Simulation summary

Crystal; Case; Theory; Remark; Result
the aqueous oxidation of the Si-H bond of Si(SiH3)3-H (a cluster model of silicon) by HO2⁻; no further explicit waters, etchant at 1 mol/L, multistep oxidation; ωB97M-V/SMD//B3LYP-D4; "this method missed its lab check; probably too high, as this functional overestimates saddles with a long O-O bond; with so few waters the separated reactants lie too high, so the etchant seems too reactive"; TS2 electronic energy relative to separated reactants (H-O forms, Si-H breaks, O-O breaks) 33.5 kJ/mol
the aqueous cleavage of the Zr-N bond of ZrF3-NHZr(OH)3 (a cluster model of the oxidised surface of a nitride of Zr) by HF with H3O⁺; 3 further explicit waters, etchant at 1 mol/L, its parts already together, a path on which the metal first binds the new group; ωB97M-V/SMD//B3LYP-D4; "this method missed its lab check; includes the metal's uptake of water; the metal may hold too few waters; forms with a further bridge, which can be much lower, were left out"; electronic energy ΔE of the second TS (rupture of the Zr–N bond) measured from the separated reactants -283.6 kJ/mol
aqueous H₂SO₅ oxidation of Si(OH)₂F-CH₂SiH₃ at its Si-C bond (cluster model of SiC or SiCO); +3 explicit H2O, [preassociated etchant] = 1 M, stepwise oxidation; ωB97M-V/SMD//B3LYP-D4; "this method missed its lab check; probably too high, as this functional overestimates saddles with a long O-O bond"; electronic energy of the second transition state relative to the separated reactants (C-O forms, Si-C breaks, O-O breaks and 2 H transfers) 81.6 kJ/mol
wet-etch step in which H₃PO₄ in water breaks the Y-O bond of the Y₂O₃ cluster model YCl₂(H₂O)-OY(OH)₂(H₂O); pathway with the entering group first bound to the metal, at 1 M etchant with 3 more explicit waters; ωB97M-V/SMD//B3LYP-D4; "this method missed its lab check; includes the metal's uptake of water; the metal may hold too few waters; forms with a further bridge, which can be much lower, were left out"; "electronic energy at the second saddle point (forming Y···O bond) with the separated reactants taken as zero -254.6 kJ/mol; ΔE_el of INT2 vs. separated reactants (scissile bond intact, new non-aqua ligand on the metal) -277.9 kJ/mol; relative electronic energy of TS3 (H transfer, separated reactants set to zero) -232.6 kJ/mol"
wet-etch step in which HCl in water breaks the Al-O bond of the Al₂O₃ cluster model Al(OH)₂(H₂O)-OAl(OH)₂(H₂O); reactants plus 3 explicit H2O, preformed etchant complex conc. 1 M, incoming group attaches to the metal first; ωB97M-V/SMD//B3LYP-D4; "this method missed its lab check; the vibrations don't confirm a saddle; includes the metal's uptake of water; the metal may hold too few waters; forms with a further bridge, which can be much lower, were left out"; electronic energy ΔE of the second TS (rupture of the Al–O bond) measured from the separated reactants -79.8 kJ/mol
hydrated F⁻ cleaving the Si-Si bond of SiH₃-SiH₃, a cluster model of silicon; 1 M etchant, 6 more waters treated explicitly, associative channel; ωB97M-V/SMD//B3LYP-D4; "this method missed its lab check; no saddle was found, so a constrained structure stands in for it"; "ΔE_el(TS2, Si–Si cleavage) vs. separated reactants 44.0 kJ/mol; electronic energy of the third transition state (formation of the Si–O bond) with respect to the isolated reactants 38.3 kJ/mol"